Computed values

Compound & Method & Remark & Reaction energy E_rxn, non-interacting separate adsorbates [eV] \\
\hline
the reaction AlCpCl2* → AlCl2* + (Cp)* on Al/Ru-terminated RuAl(110) & r²SCAN+rVV10//rev-vdW-DF2 & this method puts whole depositions too far uphill; an adsorbate's ring lies on the surface, and has nearly left its metal; the slab's lower magnetic state isn't used & 0.11 \\